{"compound": "KTa3O8", "space_group": "Cmcm", "method": "r2SCAN+rVV10", "G-modulus [GPa]": 28, "elastic modulus (E) [GPa]": 75}
{"compound": "Zr35N36", "space_group": "P-6m2", "method": "r²SCAN", "G-modulus [GPa]": 163, "elastic modulus (E) [GPa]": 402}
{"compound": "Mg₂Sn₃O₈", "space_group": "R3̄m", "method": "r²SCAN", "G-modulus [GPa]": 68, "elastic modulus (E) [GPa]": 174}
{"compound": "barium tetragermanate-type BaSi₄O₉", "space_group": "P321", "method": "r²SCAN", "G-modulus [GPa]": 74.5, "elastic modulus (E) [GPa]": 186}
{"compound": "Hg₂Al₂Te₅", "space_group": "C2", "method": "r2SCAN+rVV10", "G-modulus [GPa]": 16, "elastic modulus (E) [GPa]": 41}
{"compound": "Cs₅As₃O₁₀", "space_group": "C2/c", "method": "r2SCAN+rVV10", "G-modulus [GPa]": 14, "elastic modulus (E) [GPa]": 35}
{"compound": "Ni₃CuGe₄", "space_group": "Pm", "method": "r²SCAN", "G-modulus [GPa]": 34, "elastic modulus (E) [GPa]": 91}
{"compound": "Dy₂O₃ (dysprosium oxide)", "space_group": "R3̄m", "method": "r²SCAN", "G-modulus [GPa]": 45, "elastic modulus (E) [GPa]": 123, "experiment": "Dy2O3 (Ia-3): Young's modulus 168 GPa (ceramic, 298 K, extrapolated to zero porosity); Dy2O3 (Mn2O3 type, Ia-3): shear modulus 64.4 GPa (polycrystal, 298 K, resonance)"}